DFT results

Within r2SCAN meta-GGA, BaSrNCl in R3m is found to have a formation energy of -1.7 eV per atom.